formula; space group; theory; result; measured
Na2ZnSiO4; Pc; DFT-r2SCAN; "mass density 3.39 g/cm³; E_coh per atom 4.80 eV per atom"; density 3.4 g/cm³ (single crystal)
CdZn2P2; P-3m1; r2SCAN+rVV10; "mass density 5.65 g/cm³; E_compound − E_competing phases 30 meV atom⁻¹; E_coh per atom 2.55 eV per atom"; -
Na2CuSbS4; I-42m; DFT-r2SCAN; "mass density 3.06 g/cm³; E_compound − E_competing phases 89 meV atom⁻¹"; -
MgIn2ZrN4; Pmn21; DFT-r2SCAN; "mass density 5.61 g/cm³; E_coh per atom 4.69 eV per atom"; -
NaYSi2O4(OH)4; C2; r2SCAN+rVV10; "mass density 3.33 g/cm³; E_compound − E_competing phases 21 meV atom⁻¹; E_coh per atom 5.34 eV per atom"; -
NiRh; I41/amd; DFT-r2SCAN; "mass density 10.81 g/cm³; E_compound − E_competing phases 29 meV atom⁻¹; E_coh per atom 5.02 eV per atom; total density of states (TDOS) at E_F 1.46 per eV per atom"; -
Tl2Cu2SnS4; Ibam; DFT-PBE; "mass density 6.07 g/cm³; E_compound − E_competing phases 40 meV atom⁻¹; E_coh per atom 3.26 eV per atom"; -
AgInS2; R-3m; DFT-r2SCAN; "mass density 5.97 g/cm³; E_compound − E_competing phases 45 meV atom⁻¹"; AgInS2 (chalcopyrite, I-42d): density 5 g/cm³ (low-temperature form)
LiPt2Al; Fm-3m; DFT-r2SCAN; "mass density 13.27 g/cm³; E_compound − E_competing phases 18 meV atom⁻¹; E_coh per atom 5.13 eV per atom; total density of states (TDOS) at E_F 0.48 per eV per atom"; -
Cs2NaCu3F12; C2; DFT-r2SCAN; "mass density 4.29 g/cm³; E_compound − E_competing phases -33 meV atom⁻¹; E_coh per atom 3.58 eV per atom"; -
CsPdBr3; Ibam; r2SCAN+rVV10; "mass density 4.68 g/cm³; E_compound − E_competing phases 48 meV atom⁻¹; E_coh per atom 3.00 eV per atom"; -
VO2F; Pm; r2SCAN+U+rVV10; "mass density 3.72 g/cm³; E_compound − E_competing phases 36 meV atom⁻¹"; -
KCu3O4; P4/mmm; r2SCAN+rVV10; "mass density 4.43 g/cm³; E_compound − E_competing phases 49 meV atom⁻¹; E_coh per atom 4.03 eV per atom"; -
NaZn(CO3)(OH); Pc; r2SCAN+rVV10; "mass density 3.34 g/cm³; E_compound − E_competing phases 0 meV atom⁻¹; E_coh per atom 4.67 eV per atom"; -
Cs2CdSn; Cmcm; r2SCAN+rVV10; "mass density 4.59 g/cm³; E_coh per atom 1.90 eV per atom"; -
CsRbTaSbO6; C2/m; DFT-r2SCAN; "mass density 5.99 g/cm³; E_coh per atom 5.20 eV per atom"; -
(SeOCl2)2(Cl2); P-1; r2SCAN+D4; "mass density 2.61 g/cm³; E_compound − E_competing phases 17 meV atom⁻¹"; -
Cs2Mn2O3N; R3; r2SCAN+rVV10; "mass density 5.09 g/cm³; E_compound − E_competing phases 91 meV atom⁻¹; E_coh per atom 4.27 eV per atom"; -
NaTaS3; Cmcm; DFT-r2SCAN; "mass density 5.12 g/cm³; E_coh per atom 4.73 eV per atom"; -
RbTaF6; R-3m; DFT-PBE; "mass density 4.22 g/cm³; E_compound − E_competing phases -64 meV atom⁻¹; E_coh per atom 5.26 eV per atom"; -
InNb(PO4)2; C2/m; DFT-r2SCAN; "mass density 3.50 g/cm³; E_compound − E_competing phases 78 meV atom⁻¹; E_coh per atom 5.55 eV per atom"; -
CoFe3O6; P-1; r2SCAN+U; "mass density 4.89 g/cm³; E_compound − E_competing phases 63 meV atom⁻¹"; -
SrNi4Sn2; I4/mcm; DFT-r2SCAN; "mass density 7.84 g/cm³; E_compound − E_competing phases 17 meV atom⁻¹; E_coh per atom 4.13 eV per atom; total density of states (TDOS) at E_F 0.66 per eV per atom"; -
YBiMn2O6; R3; r2SCAN+U; "mass density 7.00 g/cm³; E_compound − E_competing phases 59 meV atom⁻¹"; -
CaB2O4; Cc; DFT-PBE; "mass density 3.23 g/cm³; E_coh per atom 6.50 eV per atom"; CaB2O4 (calciborite, Pccn): density 2.88 g/cm³ (measured specific gravity)
MgMnF4; I41md; DFT-r2SCAN; "mass density 3.60 g/cm³; E_coh per atom 4.76 eV per atom"; -
InGaS3; Cmc21; DFT-PBE; "mass density 4.09 g/cm³; E_coh per atom 3.27 eV per atom"; -
VOs3; P63/mmc; DFT-PBE; "mass density 18.36 g/cm³; E_compound − E_competing phases 21 meV atom⁻¹; E_coh per atom 7.75 eV per atom; total density of states (TDOS) at E_F 1.40 per eV per atom"; -
BaZnSbF; P4/nmm; DFT-r2SCAN; "mass density 5.89 g/cm³; E_compound − E_competing phases -22 meV atom⁻¹; E_coh per atom 3.74 eV per atom; total density of states (TDOS) at E_F 0.07 per eV per atom"; -
Fe2ZrSb; Fm-3m; DFT-r2SCAN; "mass density 8.69 g/cm³; E_compound − E_competing phases 299 meV atom⁻¹; E_coh per atom 4.50 eV per atom; total density of states (TDOS) at E_F 0.32 per eV per atom"; -
AgAuBr2; P-42m; r2SCAN+rVV10; "mass density 7.15 g/cm³; E_compound − E_competing phases 42 meV atom⁻¹; E_coh per atom 2.74 eV per atom"; -
LaPd2In; P63/mmc; DFT-r2SCAN; "mass density 8.76 g/cm³; E_compound − E_competing phases -9 meV atom⁻¹; E_coh per atom 4.48 eV per atom; total density of states (TDOS) at E_F 0.49 per eV per atom"; -